{"formula": "Mo(110), with half a layer of O in threefold hollows (2×1)", "case": "surface Mo atom (bonded to 2 O and 10 Mo, and to S of the adsorbate; 1.1 Å below the adsorbate-free surface's top heavy atom) beside reacted EtSH (split into C2H5S (on Mo) and H (on Mo)), coverage 0.89 per nm²", "xc": "PBEsol ΔSCF on r2SCAN+rVV10 geometries", "remark": "its lab check passed, but had no case like this; other products may be lower", "binding energy of the Mo 3d5/2 photoemission line (zero at the Fermi level, calibrated using one measured line) [eV]": 228.28, "Mo 3d5/2 relative binding energy (substrate line set to zero) [eV]": 0.38}